With r2SCAN, we obtain for the (100) surface of Pr2Pd2In in P4/mbm (ending in Pd over Pr) a workfunction of 3.47 eV.